{"compound": "the aqueous cleavage of the Si-O bond of Si(OH)3-OC(O)CH3 (a cluster model of deposited SiO2) by water (helped by H3PO4)", "system": "3 further explicit waters, etchant at 1 mol/L, associative path", "method": "r²SCAN-D4/SMD//B3LYP-D4", "remark": "this method missed its lab check", "maximum Gibbs energy rise from the reactants or any minimum to a later transition state at 25 °C [kJ/mol]": 35.7, "log10 of the reaction rate per bond in 1/s from the Eyring equation at 25 °C with 1 M etchant": 6.5}
{"compound": "a-TiSi₂O₆", "system": "one Xe atom, most stable site in a single supercell, center 2.59 Å from the nearest unperturbed host atom, shortest guest–host distance d(Xe–O) = 2.99 Å", "method": "rev-vdW-DF2 on r²SCAN+rVV10 geometries", "remark": "not checked against measurements; a learned potential made the glass; bonds of the glass change; counted from a lower form of the glass", "solution energy (relative to the free gas, negative if bound) [eV]": 0.58}
{"compound": "rutile SnO₂", "system": "N_O–N_O pair, charge state +1, total spin 1/2, approximate point group C1", "method": "DD-PBE0 on HSE06 geometries", "remark": "this charge is never the stable one", "summed spin population Σρ(N) [electrons]": 0.85, "summed spin population Σρ(O) [electrons]": 0.11, "summed spin population Σρ(Sn) [electrons]": 0.04}
{"compound": "α-Al₂O₃", "system": "Hf_Al–V_Al pair, most favourable atomic arrangement for each defect charge", "method": "r2SCAN meta-GGA", "remark": "the supercell may bias an open shell's anisotropy; not checked against measurements", "algebraically smallest eigenvalue of P_ij, the elastic dipole tensor, in the 0 charge state (positive if the crystal expands) [eV]": 11.9, "median of the three elastic dipole tensor eigenvalues for the defect with charge 0 (positive when the crystal tends to expand) [eV]": 19.0, "maximum eigenvalue of the elastic dipole tensor P_ij for q = 0 (positive = expansive) [eV]": 26.8}